DFT results

Q: What does r2SCAN meta-GGA give for LiCaSnN (#107)?
A: The density of states at the Fermi level with spin-orbit coupling is 0.22 per eV per atom.